First-principles data

Task: estimate the DFT-PBE result for Ge1 Te1(100) surface (Pnma, orthorhombic) (18.0-Å-thick slab).
Answer: average nearest-neighbour interatomic distance 2.789 Å, distance between the top and bottom atomic planes of the slab 15.34 Å and separation of the closest pair of atoms 2.761 Å

Q: What does DFT-PBE give for the (110) surface of CsKTe3 (Cmc21) (6.9 Å film)?
A: The average nearest-neighbour interatomic distance is 3.149 Å, the distance between the top and bottom atomic planes of the slab is 5.999 Å and the separation of the closest pair of atoms is 2.805 Å.

Task: estimate the DFT-PBEsol result for the (11-20) surface of MgHg2S2Se (P3m1) (6.3 Å film).
Answer: average nearest-neighbour interatomic distance 2.476 Å, distance between the top and bottom atomic planes of the slab 4.814 Å and separation of the closest pair of atoms 2.384 Å

Task: estimate the DFT-PBE result for CrB-type ZrSi(001) surface (5.7-Å-thick slab).
Answer: average nearest-neighbour interatomic distance 2.562 Å, distance between the top and bottom atomic planes of the slab 3.950 Å and separation of the closest pair of atoms 2.426 Å